Calculated properties

amorphous In-Ga-Zn-O (In:Ga:Zn = 1:3:6), Zn atom (bonded to 4 O; 2.47 Å from the defect) at an O vacancy holding two H (charge +2; as one H on metal and a hydroxyl; the missing O was bonded to 1 Ga and 3 Zn; nearest metals Ga at 1.8 Å, Zn at 2.1 Å, Zn at 2.3 Å, Zn at 2.8 Å and Zn at 3.3 Å) by LAK on r2SCAN geometries (remark: such values missed their lab check; a learned potential made the glass; the structure isn't a minimum in HSE06) → ⁶⁷Zn NMR quadrupolar coupling parameter C_Q -28.7 MHz
amorphous In-Zn oxide (In:Zn = 1:3), Zn atom (bonded to 5 O; to 4 O without the defect; 3.61 Å from the defect) at an O vacancy (charge +2; the missing O was bonded to 1 In and 3 Zn; nearest metals Zn at 2.0 Å, Zn at 2.3 Å, In at 2.6 Å, Zn at 2.7 Å and Zn at 3.3 Å) by r2SCAN (remark: such values missed their lab check; a learned potential made the glass) → ⁶⁷Zn NMR quadrupolar coupling parameter C_Q -13.1 MHz, asymmetry η_Q of the quadrupole coupling tensor 0.62
amorphous InGaZnO4 of low density (5.24 g/cm³), Zn atom (bonded to 4 O at 1.91 to 2.04 Å), defect-free, quenched sample 5 by HSE06 on r2SCAN geometries (remark: such values missed their lab check; a learned potential made the glass) → ⁶⁷Zn NMR quadrupolar coupling parameter C_Q 25.4 MHz
amorphous In-Ga-Zn-O (In:Ga:Zn = 3:1:2), Zn atom (bonded to 4 O at 1.86 to 2.05 Å), defect-free, quenched sample 3 by LAK on r2SCAN geometries (remark: such values missed their lab check; a learned potential made the glass) → ⁶⁷Zn NMR quadrupolar coupling parameter C_Q -26.6 MHz
amorphous In-Ga-Zn-O (In:Ga:Zn = 1:1:4), Zn atom (bonded to 5 O at 2.03 to 2.31 Å), defect-free, quenched sample 1 by r2SCAN with semicore states (remark: such values missed their lab check; a learned potential made the glass) → ⁶⁷Zn NMR quadrupolar coupling parameter C_Q 28.7 MHz
amorphous In-Ga-Zn oxide (In:Ga:Zn = 2:1:3), Zn atom (bonded to 4 O; 2.38 Å from the defect) at interstitial H (charge +1; as a hydroxyl; nearest metals Zn at 2.3 Å, Zn at 2.4 Å, Ga at 2.5 Å, In at 2.9 Å and In at 2.9 Å) by r2SCAN (remark: such values missed their lab check; a learned potential made the glass) → ⁶⁷Zn NMR quadrupolar coupling parameter C_Q 28.1 MHz, asymmetry η_Q of the quadrupole coupling tensor 0.26
amorphous In-Ga-Zn oxide (In:Ga:Zn = 4:2:3), Zn atom (bonded to 4 O; 3.43 Å from the defect) at interstitial H (charge -1; as a hydroxyl; nearest metals Zn at 2.7 Å, Ga at 2.7 Å, Zn at 2.7 Å, In at 2.8 Å and In at 3.0 Å) by r2SCAN (remark: such values missed their lab check; a learned potential made the glass; metals trap two of the electrons, and in HSE06 such forms are almost never as stable as charge +1; includes a lasting rearrangement of the glass) → ⁶⁷Zn NMR quadrupolar coupling parameter C_Q 16.3 MHz, asymmetry η_Q of the quadrupole coupling tensor 0.73
amorphous oxide of In and Zn in the atomic ratio 1:5, Zn atom (bonded to 4 O; 3.98 Å from the defect) at an O vacancy holding one H (charge -1; as H on metal; the missing O was bonded to 1 In and 3 Zn; nearest metals Zn at 1.8 Å, Zn at 2.2 Å, In at 2.3 Å, Zn at 2.5 Å and Zn at 3.1 Å) by LAK on r2SCAN geometries (remark: such values missed their lab check; a learned potential made the glass; it may ionize in a larger cell; metals trap two of the electrons, and in HSE06 such forms are almost never as stable as charge +1; the sign means little, as η is near 1) → ⁶⁷Zn NMR quadrupolar coupling parameter C_Q 35.6 MHz
amorphous In-Ga-Zn-O (In:Ga:Zn = 5:1:6), Zn atom (bonded to 4 O; 3.00 Å from the defect) at interstitial H (charge +1; as a hydroxyl; nearest metals Zn at 2.2 Å, Zn at 2.3 Å, Zn at 2.4 Å, In at 2.8 Å and In at 2.9 Å) by LAK on r2SCAN geometries (remark: such values missed their lab check; a learned potential made the glass) → ⁶⁷Zn NMR quadrupolar coupling parameter C_Q 13.4 MHz
amorphous oxide of In and Zn in the atomic ratio 1:1, Zn atom (bonded to 4 O; to 5 O without the defect; 3.23 Å from the defect) at an O vacancy holding one H (charge +1; as H on metal; the missing O was bonded to 3 In and 1 Zn; nearest metals In at 2.0 Å, In at 2.3 Å, In at 2.5 Å, Zn at 2.6 Å and Zn at 2.6 Å) by HSE06 on r2SCAN geometries (remark: such values missed their lab check; a learned potential made the glass) → ⁶⁷Zn NMR quadrupolar coupling parameter C_Q -22.0 MHz
amorphous oxide of In and Zn in the atomic ratio 1:2, Zn atom (bonded to 5 O at 2.00 to 2.12 Å), defect-free, quenched sample 2 by r2SCAN (remark: such values missed their lab check; a learned potential made the glass) → ⁶⁷Zn NMR quadrupolar coupling parameter C_Q -7.3 MHz, asymmetry η_Q of the quadrupole coupling tensor 0.86
amorphous oxide of Ga and Zn in the atomic ratio 1:1, Zn atom (bonded to 3 O; to 4 O without the defect; 2.65 Å from the defect) at an O vacancy (charge +2; the missing O was bonded to 1 Ga and 3 Zn; nearest metals Ga at 2.5 Å, Zn at 2.6 Å, Zn at 2.7 Å, Zn at 2.8 Å and Ga at 3.6 Å) by r2SCAN (remark: such values missed their lab check; a learned potential made the glass; includes a lasting rearrangement of the glass) → ⁶⁷Zn NMR quadrupolar coupling parameter C_Q 52.0 MHz, asymmetry η_Q of the quadrupole coupling tensor 0.55
amorphous In-Ga-Zn-O (In:Ga:Zn = 1:1:2), Zn atom (bonded to 4 O at 1.91 to 2.06 Å), defect-free, quenched sample 4 by HSE06 on r2SCAN geometries (remark: such values missed their lab check; a learned potential made the glass) → ⁶⁷Zn NMR quadrupolar coupling parameter C_Q 15.2 MHz
amorphous In-Ga-Zn oxide (In:Ga:Zn = 1:3:2), Zn atom (bonded to 4 O; 2.77 Å from the defect) at interstitial H (charge +1; as a hydroxyl; nearest metals Ga at 2.4 Å, Zn at 2.5 Å, Zn at 2.8 Å, Zn at 2.9 Å and Zn at 2.9 Å) by r2SCAN (remark: such values missed their lab check; a learned potential made the glass) → ⁶⁷Zn NMR quadrupolar coupling parameter C_Q 25.1 MHz, asymmetry η_Q of the quadrupole coupling tensor 0.31
amorphous In-Ga-Zn-O (In:Ga:Zn = 5:1:3), Zn atom (bonded to 4 O; 3.32 Å from the defect) at an O vacancy holding two H (charge 0; as two H on metals; the missing O was bonded to 3 In and 1 Ga; nearest metals Ga at 1.9 Å, In at 2.3 Å, In at 2.3 Å, In at 2.4 Å and In at 3.5 Å) by HSE06 on r2SCAN geometries (remark: such values missed their lab check; a learned potential made the glass) → ⁶⁷Zn NMR quadrupolar coupling parameter C_Q 30.6 MHz
amorphous In-Ga-Zn oxide (In:Ga:Zn = 4:1:1), Zn atom (bonded to 4 O; 2.42 Å from the defect) at interstitial H (charge -1; as a hydroxyl; nearest metals In at 2.3 Å, Zn at 2.4 Å, In at 2.5 Å, Zn at 2.5 Å and In at 2.7 Å) by HSE06 on r2SCAN geometries (remark: such values missed their lab check; a learned potential made the glass; it may ionize in a larger cell; metals trap two of the electrons, and in HSE06 such forms are almost never as stable as charge +1) → ⁶⁷Zn NMR quadrupolar coupling parameter C_Q -21.7 MHz
amorphous In-Ga-Zn-O (In:Ga:Zn = 1:2:1), Zn atom (bonded to 4 O; to 5 O without the defect; 3.36 Å from the defect) at interstitial H (charge -1; as H on metal; nearest metals Ga at 1.6 Å, Ga at 2.4 Å, Ga at 2.7 Å, Ga at 2.8 Å and Zn at 3.4 Å) by LAK on r2SCAN geometries (remark: such values missed their lab check; a learned potential made the glass; usually not the lowest form at this charge) → ⁶⁷Zn NMR quadrupolar coupling parameter C_Q -27.9 MHz
amorphous oxide of In and Zn in the atomic ratio 5:1, Zn atom (bonded to 5 O; 3.53 Å from the defect) at an O vacancy (charge 0; the missing O was bonded to 3 In; nearest metals In at 1.9 Å, In at 2.5 Å, In at 2.5 Å, In at 3.1 Å and In at 3.3 Å) by HSE06 on r2SCAN geometries (remark: such values missed their lab check; a learned potential made the glass; it may ionize in a larger cell) → ⁶⁷Zn NMR quadrupolar coupling parameter C_Q 32.3 MHz
amorphous In-Ga-Zn oxide (In:Ga:Zn = 3:1:1), Zn atom (bonded to 4 O; 3.43 Å from the defect) at interstitial H (charge -1; as H on metal; nearest metals Zn at 1.7 Å, In at 1.9 Å, Zn at 2.5 Å, Ga at 3.0 Å and In at 3.1 Å) by HSE06 on r2SCAN geometries (remark: such values missed their lab check; a learned potential made the glass; usually not the lowest form at this charge) → ⁶⁷Zn NMR quadrupolar coupling parameter C_Q -24.4 MHz
amorphous In-Ga-Zn oxide (In:Ga:Zn = 1:4:1), Zn atom (bonded to 4 O at 1.92 to 2.46 Å), defect-free, quenched sample 1 by LAK on r2SCAN geometries (remark: such values missed their lab check; a learned potential made the glass; the sign means little, as η is near 1) → ⁶⁷Zn NMR quadrupolar coupling parameter C_Q 35.5 MHz